Computed values

We ran WC on the scandium bismuth aluminum oxide Sc2BiAlO6 (space group R3, rhombohedral) (remark: doubtful: it includes the strain energy of another functional's geometry) and found that its ΔEf is -2.79 eV per atom. We ran PBE+U on NaEuSn (space group P63mc) and found that its ΔEf is -0.34 eV per atom. When SnGeS2 (space group P4mm, tetragonal) is calculated with rev-vdW-DF2, the ΔEf is -0.32 eV per atom. When CsSr2AsI2 (space group P-6m2, hexagonal) is calculated with PET-MAD-S 1.6 (machine-learned potential), the ΔEf is -1.70 eV per atom. We ran SevenNet-l3i5 (machine-learned potential) on HgZnTe2 (space group P3m1) and found that its ΔEf is -0.31 eV per atom. We ran SevenNet-l3i5 (machine-learned potential) on Sr2HfSi2O8 (space group P4bm, tetragonal) and found that its ΔEf is -3.06 eV per atom. We ran RPBE on Sr2TiSnO6 (space group P4/mmm) (remark: doubtful: it includes the strain energy of another functional's geometry) and found that its ΔEf is -2.45 eV per atom. We ran MACE-MPA-0 (machine-learned potential) on RbH2PO4 (space group P21/m) and found that its ΔEf is -2.00 eV per atom. Experiment gives RbH2PO4 (I-42d) a formation enthalpy of -1569.7 kJ/mol (298 K).